Simulation summary

When O at the Σ7 (321)[-111] symmetric tilt grain boundary in bcc Mo (one solute atom per 0.93 nm²) is calculated with RPBE (remark: the same calculation in r2SCAN missed its lab check), the solute trapping energy at the most stable trap site relative to an interstitial site in bulk Mo, negative if trapped is -2.23 eV.